{"compound": "otherwise H-saturated Ge(110)", "system": "reaction Ga(C2H5)3(g) → Ga(C2H5)2* + C2H5* (dissociative adsorption) at two bonded surface atoms (bare Ge and bare Ge), 1.36 nm² surface cell", "method": "HSE06-D3(BJ)//r²SCAN+rVV10", "remark": "not checked against measurements", "reactant adsorption energy (negative if bound) [eV]": -0.94, "energy of reaction, from isolated reactants to product [eV]": -2.36}
{"compound": "otherwise H-covered diamond(001)-2×1", "system": "reaction C2H4(g) → C2H4* (addition to dangling bonds; one C atom bonds to each site) at the two atoms of one dimer (bare C and bare C), 1.01 nm² cell", "method": "r²SCAN+rVV10", "remark": "not checked against measurements", "reactant adsorption energy (negative if bound) [eV]": -0.21, "energy of reaction, from isolated reactants to product [eV]": -3.18}
{"compound": "InN(0001) 2×2 (N adatoms, H-covered)", "system": "reaction GeH4(g) + H* → GeH3* + H2(g) (exchange with a surface group; the molecule's H atom bonds to the surface group's H atom, and the rest of the molecule stays on the surface) at a surface N adatom, 1.30 nm² surface cell", "method": "HSE06-D3(BJ)//r²SCAN+rVV10", "remark": "not checked against measurements", "reactant adsorption energy (negative if bound) [eV]": -0.43, "reaction energy with both reactants and products at infinite separation [eV]": -0.04, "energy of reaction from isolated reactants to adsorbed products, before any product desorbs [eV]": -0.15, "desorption energy of the volatile product [eV]": 0.12}
{"compound": "bare monoclinic WO3(001)", "system": "reaction NH3 → NH2* + H* (dissociative adsorption), 1.08 nm² cell", "method": "r²SCAN+rVV10", "remark": "not checked against measurements", "reactant adsorption energy (negative if bound) [eV]": -1.57, "energy of reaction, from isolated reactants to product [eV]": 0.37, "E(product, best site found) − E(separated reactants) [eV]": 0.05}
{"compound": "(0001)-oriented beta-Si3N4 with surface concentrations of 6.0 NH2/nm2 and 6.0 NH/nm2", "system": "reaction N-H* + GeH4 → N-GeH3* + H2 (first ligand exchange), 1.50 nm² supercell", "method": "HSE06-D3(BJ)//r²SCAN+rVV10", "remark": "not checked against measurements", "E_ads before reaction (negative = bound) [eV]": -0.29, "E_rxn (non-interacting reactants to non-interacting products) [eV]": -0.04, "E(adsorbed products before desorption) − E(separated reactants) [eV]": -0.12, "energy of desorption of the volatile reaction product [eV]": 0.08}
{"compound": "Si(111) with a single fluorine atom chemisorbed on each first-layer silicon atom", "system": "etch step Cl2(g) → Cl (on a further Si) + Cl (on a further Si), with the surface's Si-Si and Si-Si parted, and Si-F formed (the first reaction of Cl2 near the Si-Si back bond of (*Si)SiF3; once the site has reacted with 2 F2), 1.15 nm² surface cell", "method": "r²SCAN+rVV10", "remark": "not checked against measurements; an adsorbed atom starts beneath the surface", "E_ads of the reactant (negative if bound) [eV]": -0.22}
{"compound": "α-cristobalite SiO2(101) with 4.9 Cl per nm²", "system": "etch step (*O)3SiCl + Cl2(g) → (*O)2SiCl2 + *OCl (Cl2 breaking the Si-O back bond), 1.63 nm² cell", "method": "HSE06-D3(BJ)//r²SCAN+rVV10 with a ωB97M-V cluster correction", "remark": "not checked against measurements", "E_ads of the reactant (negative if bound) [eV]": -0.28, "ΔE_rxn from isolated reactants to product [eV]": 2.23}
{"compound": "bare GaN(10-10)", "system": "reaction InMe3 → InMe2* + Me* (dissociative adsorption), 0.99 nm² cell", "method": "rev-vdW-DF2//r²SCAN+rVV10", "remark": "not checked against measurements", "E_ads before reaction (negative = bound) [eV]": -1.50, "reaction energy ΔE_r with respect to the isolated reactants [eV]": -2.36, "E_product − E_separated reactants at the lowest-energy site found [eV]": -2.45}
{"compound": "4H-SiC(11-20) with hydrogen surface termination", "system": "reaction Al(CH3)3(g) + H* → Al(CH3)2* + CH4(g) (exchange with a surface group; the two bonds swap partners) at a surface Si atom, 1.07 nm² supercell", "method": "HSE06-D3(BJ)//r²SCAN+rVV10", "remark": "not checked against measurements", "E_ads before reaction (negative = bound) [eV]": -0.77, "E_rxn (non-interacting reactants to non-interacting products) [eV]": -0.38, "E(adsorbed products before desorption) − E(separated reactants) [eV]": -0.58, "energy of desorption of the volatile reaction product [eV]": 0.20}
{"compound": "uncovered Ni(111) surface", "system": "reaction TiCl4 → TiCl3* + Cl* (dissociative adsorption), 0.83 nm² surface cell", "method": "RPBE//r²SCAN+rVV10", "remark": "not checked against measurements", "reactant adsorption energy (negative if bound) [eV]": 0.00, "energy of reaction, from isolated reactants to product [eV]": 0.01, "E(product, best site found) − E(separated reactants) [eV]": -0.26}
{"compound": "bare AlN(10-10)", "system": "reaction SiH3(NiPr2) → SiH3* + NiPr2* (dissociative adsorption), 0.93 nm² cell", "method": "r²SCAN+rVV10", "remark": "not checked against measurements", "reactant adsorption energy (negative if bound) [eV]": -1.64, "energy of reaction, from isolated reactants to product [eV]": -2.25, "E(product, best site found) − E(separated reactants) [eV]": -3.14}
{"compound": "bare rutile GeO2(110) slab", "system": "etch step CH3Cl(g) → CH3 (on 1 O) + Cl (on 1 Ge) (CH3Cl breaking its C-Cl bond), 1.07 nm² surface cell", "method": "r²SCAN+rVV10", "remark": "not checked against measurements; sensitive to the slab's thickness", "E_ads of the reactant (negative if bound) [eV]": -0.84, "ΔE_rxn from isolated reactants to product [eV]": -1.64}
{"compound": "fluorinated anatase TiO2(001), with 4.7 terminal F per nm²", "system": "etch step HF(g) → F (on 1 Ti) + H (on 1 O), with the surface's Ti-F formed (HF splitting its H-F bond, starting over Ti and O), 1.28 nm² cell", "method": "r²SCAN+rVV10", "remark": "not checked against measurements", "reactant adsorption energy before reaction (negative means binding) [eV]": -0.36, "reaction energy referenced to the separated reactants [eV]": -0.92}
{"compound": "hydroxylated alpha-Al2O3 (0001) surface with 15.3 bridging OH groups per square nanometre", "system": "reaction Co(CO)3(NO) → Co(CO)2(NO)* + CO (neutral ligand's displacement), 1.37 nm² surface cell", "method": "ωB97M-V//r²SCAN+rVV10", "remark": "not checked against measurements; its electronic state is in doubt", "reactant adsorption energy (negative if bound) [eV]": -0.52, "reaction energy with both reactants and products at infinite separation [eV]": 0.16, "energy of reaction from isolated reactants to isolated products, at the best site identified [eV]": 0.05, "energy of reaction from isolated reactants to adsorbed products, before any product desorbs [eV]": -0.07, "desorption energy of the volatile product [eV]": 0.23}
{"compound": "bare InSb(110) surface", "system": "reaction GaCl3(g) → GaCl2* + Cl* (dissociative adsorption; GaCl2 goes to the Sb atom and Cl to the In atom) at two bonded surface atoms (bare In and bare Sb), 1.80 nm² surface cell", "method": "rev-vdW-DF2//r²SCAN+rVV10", "remark": "not checked against measurements", "reactant adsorption energy (negative if bound) [eV]": -1.86, "energy of reaction, from isolated reactants to product [eV]": -1.50}
{"compound": "otherwise unpassivated In0.25Ga0.75N(10-10) surface", "system": "reaction NH3(g) + CH3* → NH2* + CH4(g) (exchange with a surface group; the molecule's H atom bonds to the surface group's C atom, and the rest of the molecule stays on the surface) at a surface Ga atom, neighbouring N atom carrying H, lateral cell area 1.39 nm²", "method": "r²SCAN+rVV10", "remark": "not checked against measurements; one random arrangement of the alloy", "reactant adsorption energy (negative if bound) [eV]": -1.59, "reaction energy with both reactants and products at infinite separation [eV]": -0.41, "energy of reaction from isolated reactants to adsorbed products, before any product desorbs [eV]": -0.67, "desorption energy of the volatile product [eV]": 0.26}
{"compound": "TiN(111), with a full layer of NH in the places of the next N", "system": "reaction N-Ti(C5H5)(NMe2)2* + NH3 → N-Ti(C5H5)(NH2)(NMe2)* + HNMe2 (co-reactant's ligand exchange; following N-H* + TiCp(NMe2)3 → N-Ti(C5H5)(NMe2)2* + HNMe2; the grafted Ti is bonded to one N of the surface), 0.93 nm² cell", "method": "RPBE//r²SCAN+rVV10", "remark": "not checked against measurements", "reactant adsorption energy (negative if bound) [eV]": -0.31, "reaction energy with both reactants and products at infinite separation [eV]": -0.74, "energy of reaction from isolated reactants to isolated products, at the best site identified [eV]": -0.97, "energy of reaction from isolated reactants to adsorbed products, before any product desorbs [eV]": -0.37, "desorption energy of the volatile product [eV]": -0.37}
{"compound": "β-ZrF4(100) surface", "system": "ligand transfer F* + SiCl4 → Cl* + SiFCl3, which hands Cl to a top Zr atom (originally bonded to 6 F; already with 1 Cl in place of as many F), 1.54 nm² surface cell", "method": "r²SCAN+rVV10", "remark": "not checked against measurements", "reactant adsorption energy before reaction (negative means binding) [eV]": -0.55, "energy of the separated products relative to the separated reactants [eV]": -0.06, "energy of reaction from the isolated reactants to the adsorbed products, without desorption [eV]": -0.51, "energy to desorb the gaseous product [eV]": 0.45}
{"compound": "Y2O3 (bixbyite), (111) surface, no adsorbates", "system": "ligand transfer O* + MoF6 → O-MoF5* + F*, which hands F to a top Y atom (originally bonded to 5 O), 1.94 nm² surface cell", "method": "HSE06-D3(BJ)//r²SCAN+rVV10", "remark": "not checked against measurements", "reactant adsorption energy before reaction (negative means binding) [eV]": -3.30}
{"compound": "uncovered Cu(111) surface", "system": "reaction CoCp(CO)2 → Co(C5H5)(CO)* + CO* (dissociative adsorption), 0.88 nm² surface cell", "method": "rev-vdW-DF2//r²SCAN+rVV10", "remark": "not checked against measurements; a structure isn't fully relaxed", "reactant adsorption energy (negative if bound) [eV]": -0.89, "energy of reaction, from isolated reactants to product [eV]": -1.06}
{"compound": "six-coordinate site of α-AlF3(01-12)", "system": "ligand transfer F* + TiCl4 → Cl* + TiFCl3, which hands Cl to a top Al atom (originally bonded to 6 F; already with 1 Cl in place of as many F), 1.92 nm² surface cell", "method": "HSE06-D3(BJ)//r²SCAN+rVV10", "remark": "not checked against measurements", "reactant adsorption energy before reaction (negative means binding) [eV]": -1.51}
{"compound": "fluorinated m-HfO2(-111) with 18.3 F/nm²", "system": "ligand transfer F* + SiBr4 → Br* + SiFBr3, which hands Br to a top Hf atom (originally bonded to 5 F and 3 O), 1.31 nm² surface cell", "method": "rev-vdW-DF2//r²SCAN+rVV10", "remark": "not checked against measurements; the starting site has a lower form; the surface is metastable, as it has a lower form", "reactant adsorption energy before reaction (negative means binding) [eV]": -0.38, "energy of reaction from the isolated reactants to the adsorbed products, without desorption [eV]": 0.43, "reaction energy from the separated reactants to the separated products, in the surface's lowest form found [eV]": -0.01}
{"compound": "LaF3(0001)", "system": "ligand transfer F* + AlCl(CH3)2 → CH3* + AlFCl(CH3), which hands CH3 to a top La atom (originally bonded to 9 F; already with 2 CH3 in place of as many F), 1.33 nm² surface cell", "method": "HSE06-D3(BJ)//r²SCAN+rVV10", "remark": "not checked against measurements", "reactant adsorption energy before reaction (negative means binding) [eV]": -1.94, "energy of reaction from the isolated reactants to the adsorbed products, without desorption [eV]": -1.11}
{"compound": "(2×1)-reconstructed Si0.5Ge0.5(100) surface with each dimer atom terminated by one fluorine atom", "system": "etch step (*GeF)(*Si)2SiF + HF(g) → (*Si)2SiF2 + *GeHF (HF breaking the Si-Ge dimer bond), 1.22 nm² surface cell, reaction at Si breaking its 2.47 Å bond, initial-state bond distances 1.60 Å (F), 2.35 Å (Si), 2.36 Å (Si) and 2.47 Å (Ge)", "method": "HSE06-D3(BJ)//r²SCAN+rVV10 with a ωB97M-V cluster correction", "remark": "not checked against measurements; one random arrangement of the alloy", "E_ads of the reactant (negative if bound) [eV]": -0.50}